crystal, case, method, remark, C_Q (e²qQ/h) of ¹⁷O [MHz], quadrupolar asymmetry parameter ηQ
amorphous InGaZnO4 of low density (5.53 g/cm³), "O atom (bonded to 2 In and 2 Zn; 2.70 Å from the defect) at an O vacancy (charge +2; the missing O was bonded to 2 Ga and 3 Zn; nearest metals Zn at 2.1 Å, Ga at 2.2 Å, Zn at 2.4 Å, Zn at 2.4 Å and Ga at 2.8 Å)", r2SCAN meta-GGA, such values missed their lab check; a learned potential made the glass; includes a lasting rearrangement of the glass, 4.29, 0.10